Simulation summary

| compound | system | functional | remark | result |
|---|---|---|---|---|
| the gas-phase dissociative ionization e⁻ + Cu(acac)(py) → Cu(acac)⁺ + pyridine + 2 e⁻ | acac: acetylacetonato, py: pyridine | PBE0-D3(BJ)//ωB97X-D3(BJ) | not checked against measurements; the double hybrid and the other functionals disagree | thermochemical threshold energy at 0 K 8.84 eV |
| fluorinated monoclinic HfO2(-111), with 18.3 F per nm² | reaction HfCl4* → Hf vacancy + HfCl4(g) at a top Hf atom (originally bonded to 6 F; already out on the surface, 6.3 Å from its lattice site), in a rebuilt form of the surface, 1.31 nm² cell | HSE06-D3(BJ)//r2SCAN+rVV10 | not checked against measurements; a state may be metastable; includes a rearrangement of the surface; the surface has many rebuilt forms, and lower ones may exist; the surface is metastable, as it has a lower form | desorption energy of the etch product 2.17 eV |